First-principles data

## V2W2B3C [No. 8]
PET-OMAD-S (machine-learned potential) results
volume per atom: 9.4 A^3/atom